Simulation summary

orthorhombic PtRhYLa [Amm2]; r2SCAN meta-GGA; Bader volume averaged over La sites: 21.2 Å³; Bader volume averaged over Y sites: 15.9 Å³; Bader volume averaged over Rh sites: 26.6 Å³; Bader volume averaged over Pt sites: 28.2 Å³